Computed values

DFT-r2SCAN gives an O atom (bonded to 1 In and 2 Zn; to 2 In and 2 Zn without the defect; 1.74 Å from the defect) at an O vacancy holding two H (charge +2; as one H on metal and a hydroxyl; the missing O was bonded to 2 In and 2 Zn; nearest metals Zn at 1.9 Å, Zn at 2.0 Å, In at 2.3 Å, In at 2.7 Å and Ga at 3.5 Å) in InGaZnO4 (amorphous, low density, 5.24 g/cm³) (remark: not checked against measurements; a learned potential made the glass; without the cell's charged background, about 0.2 eV higher per unit of positive charge; with the core hole its sign may differ) an initial-state O 1s core-level binding energy shift relative to the O average in the defect-free film of 0.14 eV and an O 1s binding energy shift in the initial-state approximation, relative to the same atom without the defect of -0.20 eV. DD-PBE0 gives one added water molecule (whole or as two hydroxyls) in amorphous Ga-Zn oxide (Ga:Zn = 1:1) (at a site beside a void where it rests at charge 0 as two hydroxyls, with O bonded to Ga at 2.01 Å, Zn at 2.10 Å, Ga at 2.14 Å, and O bonded to Ga at 2.01 Å, Zn at 2.04 Å) (remark: a learned potential made the glass; not checked against measurements, and a related check on crystals missed; one site in one model) an energy of two hydroxyls relative to the intact molecule of -0.19 eV. rev-vdW-DF2 gives the band of the rock of CH3 bonded to Si (mixed with the motion of the slab's own bonds; the higher in wavenumber of 2 such; 3 modes per cell) at the reacting site after the step C-H* + SiMe3(NMe2) → C-SiMe3* + HNMe2 on diamond (111) face with all top-layer carbon atoms singly terminated by hydrogen (0.9 nm² cell) (remark: not checked against measurements; the product may have lower forms; less sure, as it couples to atoms that were held) an absolute IR intensity A per cell (E-field perpendicular to the surface) of 27 km/mol. r²SCAN on r²SCAN+rVV10 geometries gives an O atom (bonded to N and Si of the surface; accepting 2 H bonds from N) of reacted atomic O (turned into H2NO (with NH2 from the slab, on Si)) on β-Si3N4(10-10) (4.5 NH2/nm², 4.5 NH/nm²) (coverage 0.76 per nm²) (remark: other products may be lower) a Bader charge on O in the ground state of -1.03 e, an O Bader charge (core-hole state, incl. hole charge) of -0.59 e and a Bader electron gain ΔN of the adsorbate in response to core ionization (overestimates the transferred charge) of 0.55. r²SCAN+rVV10 gives the reaction Si-H + NH3 → Si-NH2 + H2 of one molecule with one Si-H bond in a-SiCN:H (21 at.% H, Si46N32C26H28) (at one 1.48 Å bond picked as typical, with the attacked Si bonded to 1 H, 1 N and 2 C, and the leaving H to 1 Si) (remark: this method missed its lab check on reaction energies; the glass is a bond-switching model; this glass's gap and easiest reactions may be those of defects) an E_products − E_reactants (free molecule and empty glass as reactants, byproduct removed to the gas phase) of 0.01 eV. optB88-vdW//rev-vdW-DF2 gives Al(CH3CH(CH2)CH3)(acac)_ads → Al(CH3CH(CH2)CH3)_ads + acac_ads on an Al3Sc(111) slab with a mixed Al/Sc surface layer (acac: acetylacetonate) (remark: the same calculation in rev-vdW-DF2 missed its lab check; DFT didn't follow the whole path) an ETS − EIS, with the adsorbed reactant as initial state of 0.53 eV. r²SCAN+rVV10//rev-vdW-DF2 gives the reaction SiH3OC(CH3)(CHC(CH3)(O))* → acac* + SiH3* on Ir(211) (acac: acetylacetonate) (remark: the same calculation in rev-vdW-DF2 missed its lab check; a lower, chelated state may have been missed; the path may rise further; the barrier may be far too high, as the path may not begin at the reactant's lowest pose; it probably has a faster way to split; only an estimate, as no saddle converged; a reactant or product has no intact minimum; further bonds break past the saddle) an ETS − EIS, with the adsorbed reactant as initial state of 0.34 eV. transition-state theory on r²SCAN+rVV10 gives one He atom in glassy Al2O3 (at one cell's bottleneck, in a ring of 4 Al and 4 O atoms, centred 1.91 Å from the nearest atom of the undisturbed glass, closest contact He to O 2.05 Å) (remark: not checked against measurements; a learned potential made the glass; uncertain by an order of magnitude or more; a real film may be far more permeable) a log10 P at 25 °C for that cell (dilute-gas permeability P in mol/(m·s·Pa)) of -40.6, a log10 P at 200 °C for that cell (dilute-gas permeability P in mol/(m·s·Pa)) of -30.6 and a log10 P at 400 °C for that cell (dilute-gas permeability P in mol/(m·s·Pa)) of -25.6.